According to DFT (PBEsol), ScBN2 (Pna21, #33) has a formation energy of -1.3 eV/atom.